Calculated properties

the first-order saddle point on the gas-phase ligand-exchange pathway from TiBr₄ + TiCl₄ to TiBr₃Cl + TiBrCl₃ (step 1 of 2 along the singlet reaction coordinate) was studied in ωB97X-D3(BJ), where its Ti-Br bond length (bond that breaks during the reaction) equals 2.36 Å, its Mayer bond order (MBO) of the Ti–Br bond cleaved during the reaction equals 1.01, its Ti-Cl bond length (bond that breaks during the reaction) equals 2.22 Å, its Mayer bond order (MBO) of the Ti–Cl bond cleaved during the reaction equals 0.98, its Ti-Cl bond distance (bond that forms during the reaction) equals 2.99 Å and its Mayer bond order (MBO) of the Ti–Cl bond created during the reaction equals 0.19.